First-principles data

the reaction Ru(C2H5)Cp(CO)2* + O* → Ru(CH3CH)Cp(CO)2* + OH* on Ru(0001) was studied in harmonic transition-state theory on RPBE//rev-vdW-DF2, where its 200 °C forward rate constant per site at unit coverages, log10(k/s⁻¹) equals -0.7, its 300 °C forward rate constant per site at unit coverages, log10(k/s⁻¹) equals 1.7, its 400 °C forward rate constant per site at unit coverages, log10(k/s⁻¹) equals 3.4 and its log10(k_rev/s⁻¹) at 300 °C, per site at unit coverages equals 3.8.

Within harmonic transition-state theory on RPBE//rev-vdW-DF2, the reaction MoCp(CO)2(NO)* → MoCp(CO)2* + NO* on Mo(321) (remark: it probably has a faster way to split; only an estimate, as no saddle converged) is found to have a log10 of the forward rate constant in s⁻¹ at 200 °C of 9.0, a log10 of the forward rate constant in s⁻¹ at 300 °C of 9.9, a log10 of the forward rate constant in s⁻¹ at 400 °C of 10.5, a log10(k_rev/s⁻¹) at 300 °C, per site at unit coverages of 5.4 and a base-10 logarithm of the reactive sticking coefficient at 300 °C of 0.0.